DFT results

HSE06 run on cesium strontium nitride (CsSrN₉) in C2/c finished: a = 9.341 angstrom, b-axis lattice constant = 10.25 angstrom, cell parameter along the c axis = 9.073 angstrom
PET-OMat-S (machine-learned potential) run on NbWSi3C5 in P3m1, V substituting for Nb, 1 in 4 finished: substitutional energy = -0.39 eV